Calculated properties

1. beta-silicon nitride, Alᵢ: r²SCAN with HSE06 band edges (remark: a lower state may be missing; a charge may not be stable; an unsure finite-size correction; the carriers may be the host's own; the host's gap may be too narrow) trap level Et − Ev (3-/4-) 5.48 eV, trap depth Ec − Et (3-/4-) 0.29 eV, trap level Et − Ev (4-/5-) 5.55 eV, trap depth Ec − Et (4-/5-) 0.21 eV
2. amorphous SiO₂ with 4.1×10¹⁴ OH/cm², reaction O-H* + SiMe2(nOct)(NMe2) → O-SiMe2(nOct)* + HNMe2 (SiMe2(nOct)(NMe2) = (dimethylamino)dimethyl(octyl)silane), supercell area of 2.90 nm²: HSE06-D3(BJ)//r²SCAN+rVV10 (remark: not checked against measurements; one patch of a glass that a learned potential made; the slab has a lower form) reaction energy including product desorption, relative to the separated reactants -1.20 eV, ΔE, separated reactants → separated products, annealed surface -1.31 eV
3. a single Mo adatom at a close-packed step, with In in every second site of its edge, of Mo(110): RPBE (remark: the same calculation in r2SCAN+rVV10 missed its lab check on barriers; the adatom is metastable, as it's lower once it enters or rearranges the surface; the added element's arrangement is assumed) hopping activation energy on the upper side of the step, on the terrace 0.563 eV, migration barrier along the step bottom, by hopping 0.812 eV, Ea for step descent by hopping (initial state at the upper step edge) 2.000 eV, additional step-edge barrier for hopping down, taken as descent saddle energy minus terrace saddle energy 1.862 eV, push-out barrier for step descent, from the upper edge 0.675 eV, EES (exchange), descent saddle relative to terrace saddle 0.537 eV
4. zinc blende Ge₀.₅Si₀.₅ (space group F4̄3m, no. 216), Ca_Si, ordered approximant, charge state q = -2, with Ca off-centering, electron–phonon scattering not included: HSE06 (partly with r²SCAN force constants) + T-matrix and Boltzmann transport (remark: the same calculation in r2SCAN missed its lab check on dopants that give free carriers; from a small supercell, whose images affect the defect strongly; the real, disordered material conducts heat much less well) lattice thermal conductivity κL (300 K, 1e17 defects/cm³) 131 W m-1 K-1, κ_lat(300 K) at a defect concentration of 1×10¹⁸ cm⁻³ 118 W m-1 K-1, phononic thermal conductivity at 300 K with 1 × 10¹⁹ defects per cubic centimetre 80.4 W m-1 K-1, 300 K lattice thermal conductivity at a defect density of 1E20 cm-3 34.6 W m-1 K-1
5. clean (100)-oriented TiN surface, full inhibitor layer of ethanethiol (bound by EtSH → C2H5S* + ½ H2), 1.78 nm² periodic slab, molecular surface concentration 5.0 nm⁻²: r²SCAN+rVV10 average length of the S–Ti bonds anchoring the molecules to the surface 2.50 Å, mean fragment charge (Bader) for the largest adsorbed piece of a molecule -0.50 e, Δμz of the cell relative to the uninhibited surface, with z along the outward normal and positive meaning positive end outward -1.35 e Å
6. gaseous AlH3(PMe3), name: trihydrido(trimethylphosphine)aluminium: r²SCAN-D4//ωB97X-D3(BJ) (remark: not checked against measurements; the ion is at best metastable; a dipole-bound anion wouldn't show in this basis) adiabatic EA (anion relaxes to weakly associated fragments) -0.41 eV
7. reaction GeH₂Br₂(g) → GeH₂Br(g) + Br(g): PBE0-D3(BJ)//ωB97X-D3(BJ) (remark: not checked against measurements) energy required to break the bond at T = 0 K 3.42 eV
8. aluminium oxide (space group R3̄c, no. 167), corundum structure, under hydrostatic tension: DFT-r2SCAN (remark: past the first instability in r2SCAN) volumetric strain at 10% mean normal strain 33.1 %, volumetric strain at 11% mean normal strain 36.8 %, volumetric strain at 12% mean normal strain 40.5 %, volumetric strain at 13% mean normal strain 44.3 %, volumetric strain at 14% mean normal strain 48.2 %
9. baddeleyite-type hafnium dioxide, Hfᵢ, charge +1, spin 1/2, about C1 symmetry, nucleus: O with 4 Hf at 2.11 to 2.25 Å, 3.35 Å from the atom with the most spin: DFT-HSE06 Fermi contact hyperfine coupling a_iso of ¹⁷O -14.8 MHz, anisotropic ¹⁷O hyperfine coupling constant b (A∥ = a + 2b) -3.28 MHz, nuclear quadrupole coupling constant of ¹⁷O -0.96 MHz, EFG asymmetry parameter η 0.10, spin density integrated over the atom's Voronoi cell 0.050 electrons, s contribution to the site's PAW-sphere spin magnetisation 0.002 electrons
10. Si(OEt)4 adsorbed on 4H-SiC(0001), with one H on each top Si atom, adsorbed as the whole molecule, 0.64 per square nanometre: r²SCAN+rVV10 minimum nonbonded H(ads)···H(surf) distance 2.31 Å
11. In-Zn-O in the amorphous phase (In:Zn at. ratio 1:3), O atom (bonded to 1 In and 3 Zn; 3.76 Å from the defect) at an O vacancy (charge +2; the missing O was bonded to 2 In and 2 Zn; nearest metals Zn at 1.8 Å, Zn at 2.4 Å, In at 2.6 Å, Zn at 2.6 Å and In at 2.7 Å): LAK on r²SCAN geometries (remark: such values missed their lab check; a learned potential made the glass) electric quadrupole coupling constant C_Q of the O-17 nucleus -2.08 MHz
12. rutile germanium oxide, oxygen vacancies, direction-averaged, defect charge +2, carrier-phonon scattering not included: HSE06 (partly with r²SCAN force constants) + T-matrix and Boltzmann transport (remark: the same calculation in r2SCAN missed its lab check on dopants that give free carriers; the defect's scattering is probably a little low; a lower structure may have been missed; this charge state may not be the stable one) concentration of defects at which the phonon thermal conductivity at 300 K falls by 10% 3.7e+19 cm^-3, concentration of defects at which the phonon thermal conductivity at 300 K falls by 50% 5.5e+20 cm^-3
13. aqueous equilibrium [Cu(SO4)(H2O)5] + SO4²⁻ ⇌ [Cu(SO4)2(H2O)4]²⁻ + H2O, ligand, in any protonation state: sulfate: r²SCAN-D4/SMD//B3LYP-D4 with no outer waters (remark: the same calculation in ωB97M-V/SMD missed its lab check; the method's mean absolute error on like measurements is 8.8 log units) log10 of the association constant at 25 °C 9.9
14. wurtzite zinc(II) oxide (space group P6₃mc, no. 186), Cu_Zn-V_Zn pair, charge -1, spin 1, about Cs symmetry, nucleus: Zn with 4 O at 1.95 to 2.02 Å, 3.26 Å from the atom with the most spin, mean of 2 alike: DFT-HSE06 CQ(⁶⁷Zn) 10.0 MHz, EFG asymmetry parameter η 0.06, spin density integrated over the atom's Voronoi cell 0.003 electrons, s contribution to the site's PAW-sphere spin magnetisation -0.001 electrons, d contribution to the site's PAW-sphere spin magnetisation 0.004 electrons
15. a-InGaZnO₄ model prepared by cooling at 270 K/ps, In atom (bonded to 6 O; to 5 O without the defect; 3.50 Å from the defect) at an O vacancy holding two H (charge +2; as one H on metal and a hydroxyl; the missing O was bonded to 2 Ga and 1 Zn; nearest metals Ga at 1.8 Å, Zn at 1.9 Å, Ga at 2.4 Å, In at 2.8 Å and Zn at 3.6 Å): LAK on r²SCAN geometries (remark: such values missed their lab check, which had only other elements; a learned potential made the glass; includes a lasting rearrangement of the glass) ¹¹⁵In quadrupolar coupling constant C_Q -278 MHz
16. bixbyite In2O3 (space group Ia-3), Cu on In's site, S6-symmetric In site, charge +2, no free-carrier scattering: r²SCAN + T-matrix and Boltzmann transport (remark: this method missed its lab check on dopants that give free carriers; the defect's scattering is probably a little low; sensitive to a small gap between the defect's levels) concentration of defects at which the phonon thermal conductivity at 300 K falls by 10% 1e+20 cm^-3